Computed values

Ba2Au4Ga3Sb (barium gold gallium antimonide) (space group C222), calcium substituting for barium (Ca(Ba)), 1 out of 6 | DFT (r2SCAN) | mean density of states in a window of roughly ±0.4 eV centred on EF: 0.445 states/eV per atom
A15 V3Sn (space group Pm-3n) | HSE12s | mean density of states in a window of roughly ±0.4 eV centred on EF: 0.845 states/eV per atom
La2Au4Ga3Si (space group C222), In substituting for Au (site 1 of 3), 1 in 12 | HISS | mean density of states in a window of roughly ±0.4 eV centred on EF: 0.343 states/eV per atom
AlB2-type VB2 (space group P6/mmm), Ni substituting for V, 1 in 8 | DFT (r2SCAN) | mean density of states in a window of roughly ±0.4 eV centred on EF: 0.373 states/eV per atom
TiRhCu2 (space group P4/mmm), neutral Cu vacancy, 32-atom cell | TASK | mean density of states in a window of roughly ±0.4 eV centred on EF: 0.800 states/eV per atom
intermetallic Pt5Cu7 (space group C2/m) | DFT (PBEsol) | mean density of states in a window of roughly ±0.4 eV centred on EF: 0.681 states/eV per atom
Hf10MoGe5 (hafnium molybdenum germanide) (space group Amm2), distant pair | r2SCAN+SOC | mean density of states in a window of roughly ±0.4 eV centred on EF: 0.635 states/eV per atom
Sr10Si10O (space group C2/m), neutral silicon vacancy (V(Si)) (6-fold site), 42-atom supercell | DFT (PBEsol) | mean density of states in a window of roughly ±0.4 eV centred on EF: 0.346 states/eV per atom
intermetallic La8IrRuZn6 (space group Cmmm) | DFT (r2SCAN) | mean density of states in a window of roughly ±0.4 eV centred on EF: 0.708 states/eV per atom | ΔE_mix vs. I4/mmm La4RuZn3 and I4/mmm La4IrZn3: -0.611 meV/atom
intermetallic Ca3Ag2Zn (space group C2/m), cadmium substituting for silver (Cd(Ag)), 1 out of 8 | rev-vdW-DF2 | mean density of states in a window of roughly ±0.4 eV centred on EF: 0.699 states/eV per atom
intermetallic Pd5Al3 (space group Pbam), tin substituting for aluminum (Sn(Al)) (8-fold site), 1 out of 12 | mBEEF | mean density of states in a window of roughly ±0.4 eV centred on EF: 0.339 states/eV per atom
AgAuInBSe4 (space group I-4) | PBEsol+D3(BJ) | mean density of states in a window of roughly ±0.4 eV centred on EF: 0.147 states/eV per atom
intermetallic La3CoBi (space group I4/mcm) | HSEsol | mean density of states in a window of roughly ±0.4 eV centred on EF: 0.483 states/eV per atom
Ta2Se (tantalum selenide) (space group P4/nmm), platinum substituting for tantalum (Pt(Ta)) (13-fold site), 1 out of 16 | r2SCAN-L | mean density of states in a window of roughly ±0.4 eV centred on EF: 0.498 states/eV per atom
Cu3Si2 (copper silicide) (space group R-3m), neutral silicon antisite on the copper site (Si(Cu)) (next to 6 Cu and 6 Si), 35-atom supercell | r2SCAN+D4 | mean density of states in a window of roughly ±0.4 eV centred on EF: 0.255 states/eV per atom
MoAl12 (space group Im-3) | AM05 | mean density of states in a window of roughly ±0.4 eV centred on EF: 0.343 states/eV per atom
Ca3TaO6 (space group R-3), neutral O interstitial, 40-atom cell | hybrid DFT (HSE06) | mean density of states in a window of roughly ±0.4 eV centred on EF: 0.390 states/eV per atom
ScHfSb (space group P4/nmm), neutral Sb-on-Sc antisite, 24-atom cell | optB86b-vdW | mean density of states in a window of roughly ±0.4 eV centred on EF: 0.828 states/eV per atom
Ba2Mg6Ga3 (space group P31m), Pb substituting for Ga, 1 in 9 | hybrid DFT (HSE06) | mean density of states in a window of roughly ±0.4 eV centred on EF: 0.499 states/eV per atom
Mn2CoGe (manganese cobalt germanide) (space group F-43m), hafnium substituting for cobalt (Hf(Co)), 1 out of 8 | r2SCAN+rVV10 (remark: doubtful) | mean density of states in a window of roughly ±0.4 eV centred on EF: 0.484 states/eV per atom | electron spin polarization in an energy window around EF: -25.47 % | M_tot per cell: 64.3 Bohr magnetons
Au3CuSn4 (space group P-3m1) | DFT (r2SCAN) | mean density of states in a window of roughly ±0.4 eV centred on EF: 0.340 states/eV per atom
rock-salt GaTe (space group Fm-3m), B substituting for Te, 1 in 16 | DFT (LDA) | mean density of states in a window of roughly ±0.4 eV centred on EF: 0.371 states/eV per atom
L21 NbRu2Al, iron substituting for aluminum (Fe(Al)), 1 out of 8 | DFT (PBEsol) | mean density of states in a window of roughly ±0.4 eV centred on EF: 0.240 states/eV per atom | electron spin polarization in an energy window around EF: -19.42 % | M_tot per cell: 4.373 Bohr magnetons | largest atomic spin magnetic moment: 3.120 Bohr magnetons
intermetallic Zr2Pd9Cu (space group P4/mmm), yttrium substituting for zirconium (Y(Zr)), 1 out of 4 | DFT (PBEsol) | mean density of states in a window of roughly ±0.4 eV centred on EF: 0.709 states/eV per atom
intermetallic Nb3W5 (space group Im-3m) | optB88-vdW | mean density of states in a window of roughly ±0.4 eV centred on EF: 0.528 states/eV per atom
IrPtSi (space group F-43m) | SCAN+rVV10 | mean density of states in a window of roughly ±0.4 eV centred on EF: 0.249 states/eV per atom
intermetallic La2Au3AgAl4 (space group P-4m2) | DFT (PBEsol) | mean density of states in a window of roughly ±0.4 eV centred on EF: 0.552 states/eV per atom
Sc3RhNi2Si2Ge (space group Pm) | LAK | mean density of states in a window of roughly ±0.4 eV centred on EF: 0.466 states/eV per atom
Sc4As2SeS (space group P2/m), neutral arsenic vacancy (V(As)) (site 1 of 2), 32-atom supercell | BEEF-vdW | mean density of states in a window of roughly ±0.4 eV centred on EF: 0.481 states/eV per atom
uranium oxytelluride (space group P4/nmm), sulfur substituting for oxygen (S(O)), 1 out of 8 | DFT (PBEsol) | mean density of states in a window of roughly ±0.4 eV centred on EF: 1.692 states/eV per atom | electron spin polarization in an energy window around EF: 92.07 % | M_tot per cell: 15.98 Bohr magnetons | largest atomic spin magnetic moment: 1.640 Bohr magnetons
intermetallic Ti6Ni7 (space group R-3m), neutral nickel vacancy (V(Ni)) (6-fold site), 52-atom supercell | DFT (PBEsol) | mean density of states in a window of roughly ±0.4 eV centred on EF: 1.171 states/eV per atom
intermetallic PtNiAgAl3 (space group P3m1), neutral silver interstitial (Ag(i)), 24-atom supercell | r2SCAN+SOC (remark: doubtful: a label or description may not fit the structure that was computed) | mean density of states in a window of roughly ±0.4 eV centred on EF: 0.337 states/eV per atom